DFT results

DFT-r2SCAN predicts that Sn5CdTe6 (C2/m) (+2% uniaxial strain along [010]) has an a-axis length of 7.704 Å, a b-axis length of 13.68 Å, a c of 7.708 Å, a theoretical density of 6.401 g/cm3, a mean distance to the closest neighbouring atom of 3.126 Å and a min. Te–1NN distance of 3.081 Å. DFT-HSE06 predicts that MgNiO2 (Pmmm) has an a-axis length of 2.958 Å, a b-axis length of 2.960 Å, a c of 4.176 Å, a theoretical density of 5.223 g/cm3 and a mean distance to the closest neighbouring atom of 2.088 Å. DFT-r2SCAN gives Hf2Zr5C3N4 (R3m) an a-axis length of 3.269 Å, a c of 56.06 Å, a theoretical density of 8.693 g/cm3, a mean distance to the closest neighbouring atom of 2.291 Å, a min. Zr–1NN distance of 2.283 Å and a maximum first-shell Zr–neighbour separation r_max of 2.365 Å. DFT-PBEsol predicts that MoCo2Ni (I4/mmm) has an a-axis length of 3.592 Å, a c of 6.967 Å, a theoretical density of 10.07 g/cm3 and a mean distance to the closest neighbouring atom of 2.502 Å.